First-principles data

Within r2SCAN+rVV10, FrK₂Au₃Sb₂ (R3̄m, no. 166) is found to have a cell volume per atom of 31.6 Å3/atom.
LiTaAs₂O₆ (C2, no. 5) was studied in DFT (r2SCAN), where its minimum As–O interatomic distance equals 1.78 Å, its minimum Ta–O interatomic distance equals 1.91 Å and its minimum Li–O interatomic distance equals 2.01 Å.
Ag₃CrF₇ (Cm, no. 8) was studied in r2SCAN+U, where its elastic stiffness C44 equals 15.2 GPa, its elastic stiffness C55 equals 16.1 GPa, its elastic stiffness C66 equals 18.4 GPa, its elastic stiffness C15 equals 11.2 GPa, its elastic stiffness C25 equals -1.1 GPa and its elastic stiffness C35 equals 4.3 GPa.
Within r2SCAN+U, Ca5FeO6 (C2/m) is found to have a formation energy relative to the convex hull of 34 meV atom⁻¹ and a density of 3.71 g/cm^3.
Ba3In9Bi2 (Immm) was studied in DFT (r2SCAN), where its average QTAIM charge of Ba equals 1.23 e, its average QTAIM charge of In equals -0.28 e and its average QTAIM charge of Bi equals -0.57 e.
Y2NiZn3 (Pmm2) was studied in DFT (r2SCAN), where its K_0 equals 78 GPa.
C9H15NO3 (P21) was studied in r2SCAN+rVV10, where its E_form equals -0.29 eV per atom.
Within DFT (r2SCAN), Tl₃SrZn₂F₉ (P3̄m1, no. 164) is found to have an electron DOS mass m_de of 1.2 m0, a N_C (300 K) of 3.1e+19 cm⁻³, a spacing of the two lowest CBs of 0.83 eV, a hole eff. mass of 3.2 m0, a m_h* (DOS) of 5.7 m0 and an effective density of states in the valence band at 300 K of 3.4e+20 cm⁻³.
Within DFT (r2SCAN), Zr3CoNiPtAl3 (P-6) is found to have a per-atom electron population of the occupied Zr(4d) states of 3.1, a band center ε_4d − E_F of occupied Zr states of -2.43 eV, a per-atom electron population of the occupied Co(3d) states of 7.9, a band center ε_3d − E_F of occupied Co states of -1.99 eV, a per-atom electron population of the occupied Ni(3d) states of 8.9 and a band center ε_3d − E_F of occupied Ni states of -2.29 eV.
La₃Sn₅ (Cmcm, no. 63) was studied in DFT (r2SCAN), where its Fermi-level density of states equals 0.70 per eV per atom.
Ba₂AuIn₃Ga₄ (P4̄m2, no. 115) was studied in DFT (r2SCAN), where its plasma energy equals 4.37 eV, its root-mean-square Fermi velocity equals 7.26 ×10⁵ m/s, its ρλ equals 19.9 ×10⁻¹⁶ Ω m², its minimum plasma frequency equals 2.91 eV, its maximum Drude plasma frequency equals 4.93 eV and its ρ_0λ along the best axis equals 15.5 ×10⁻¹⁶ Ω m².
ScZrTi₂Bi₂ (I4mm, no. 107) was studied in DFT (r2SCAN), where its magnetic moment equals 0.00 Bohr magnetons per atom.